Computed values

Compound  Symmetry  System  Functional  Result
Cu2S2SnTe  Cmc21  -  r²SCAN  total magnetic moment per atom 0.0 μ_B/atom
Ba2IrO6  Fm-3m  neutral O vacancy  r²SCAN  change in total cell magnetization due to one vacancy 3.24 μ_B